DFT results

Formula; Space group; System; Method; Result
Rh3CoGa2; P2/m; -; HSE06; volume 13.4 Å³ per atom
tetragonal silver indium selenide; -; ε = -4.5% along [110], all other strain components zero; GAM; "energy relative to the unstrained cell 12.23 meV/atom; uniaxial stress, positive in tension -2.754 GPa"